Simulation summary

Formula; Space group; Functional; Shear modulus [GPa]; Young's modulus [GPa]; Poisson ratio; Density [g/cm³]; Hydrostatic bulk modulus [GPa]; Universal anisotropy index
BaPd₃In₂; P6/mmm; r2SCAN; 39.3; 102; 0.30; 8.63; 84.1; 0.14